DFT results

HSE run on ScRuCoIn in F-43m finished: lowest zone-center optical phonon frequency (negative if imaginary) = 188.1 cm^-1
PET-MAD-S 1.6 (machine-learned potential) run on CsCl-type FeSi, ε_biax = -1% in the (111) plane finished: lowest zone-center optical phonon frequency (negative if imaginary) = 338.2 cm^-1
r²SCAN run on SrPdTe in I4_1md finished: lowest zone-center optical phonon frequency (negative if imaginary) = 44.75 cm^-1
HSE06+D3(BJ) run on InGaBi2S2 in Cm, +3.38% shear strain between [001] and [010] finished: lowest zone-center optical phonon frequency (negative if imaginary) = 47.25 cm^-1
GGA-PBEsol run on SrCO3 in C2/m finished: lowest zone-center optical phonon frequency (negative if imaginary) = -26.37 cm^-1
HSE run on PdAu3 in I4/mmm finished: lowest zone-center optical phonon frequency (negative if imaginary) = 87.07 cm^-1
GGA-PBEsol run on CaSnS2 in P4/mmm finished: lowest zone-center optical phonon frequency (negative if imaginary) = 66.77 cm^-1
r²SCAN run on In4NAs3 in P3m1 finished: lowest zone-center optical phonon frequency (negative if imaginary) = 34.23 cm^-1
PET-OMAD-S+D3(BJ) (machine-learned potential) run on InGa3Al2Sb6 in Pmm2 finished: lowest zone-center optical phonon frequency (negative if imaginary) = 34.17 cm^-1, directionally averaged lattice thermal conductivity κ_L at room temperature = 10.20 W/(m·K), average lattice thermal conductivity of the isotopically pure crystal at room temperature = 10.29 W/(m·K)
GGA-PBEsol run on TiAgZnCd in P4mm finished: lowest zone-center optical phonon frequency (negative if imaginary) = 85.84 cm^-1, phonon-limited in-plane resistivity ρ_ab at room temperature = 14.78 μΩ cm, c-axis electron-phonon resistivity at room temperature = 26.90 μΩ cm, e-ph coupling constant = 0.314, electron mean free path at room temperature = 7.057 nm
r²SCAN run on CrCoNi2 in P4/mmm, lattice parameters set to CrCoPt2 values finished: lowest zone-center optical phonon frequency (negative if imaginary) = 128.7 cm^-1
HSE run on ordered Na0.5Li0.5BeSb in P-3m1, under uniaxial strain of +2.4% in the [11-20] direction finished: lowest zone-center optical phonon frequency (negative if imaginary) = 53.61 cm^-1
r²SCAN run on NaRuF6 in R-3, ε_biax = -0.5% in the (0001) plane finished: lowest zone-center optical phonon frequency (negative if imaginary) = 83.79 cm^-1
rVV10 run on ZnPb3O4 in Pmm2, lattice parameters set to ZnSn3O4 values finished: lowest zone-center optical phonon frequency (negative if imaginary) = 48.03 cm^-1
GGA-PBEsol run on Pd2CuZn in C2/m finished: lowest zone-center optical phonon frequency (negative if imaginary) = 120.5 cm^-1
GGA-PBEsol run on B19 TiPt in Pmma, +4.5% uniaxial strain along [001] finished: lowest zone-center optical phonon frequency (negative if imaginary) = 62.02 cm^-1
SevenNet-l3i5 (machine-learned potential) run on MgHgZn2Te4 in P-4m2, on the lattice of CdHgZn2Te4 finished: lowest zone-center optical phonon frequency (negative if imaginary) = 28.30 cm^-1
GGA-PBEsol run on CaCuAs in P6_3/mmc finished: lowest zone-center optical phonon frequency (negative if imaginary) = 83.07 cm^-1
MACE-MPA-0 (machine-learned potential) run on CaBi2O6 in P-31m, ε_biax = -0.5% in the (0001) plane finished: lowest zone-center optical phonon frequency (negative if imaginary) = 67.24 cm^-1
r²SCAN run on GdSbO4 in P2/c finished: lowest zone-center optical phonon frequency (negative if imaginary) = 101.8 cm^-1
r²SCAN run on GaAs in P42/mnm, +1.2% biaxial strain in the (001) plane finished: lowest zone-center optical phonon frequency (negative if imaginary) = 28.41 cm^-1
HSE run on TaVMo2 in Cmmm finished: lowest zone-center optical phonon frequency (negative if imaginary) = 110.4 cm^-1
r²SCAN run on Zn2CdTeO6 in R3 finished: lowest zone-center optical phonon frequency (negative if imaginary) = 93.95 cm^-1, average high-frequency dielectric constant = 4.255, isotropically averaged refractive index n(λ → ∞) = 2.063
r2SCAN+D3(BJ) run on TlGaSSe in R3m finished: lowest zone-center optical phonon frequency (negative if imaginary) = 19.45 cm^-1